Computed values

Task: estimate the HSE06, on the structure from r²SCAN+U result for Sr2CoTeO6 (space group R-3, no. 148).
Answer: high-frequency relative permittivity 3.79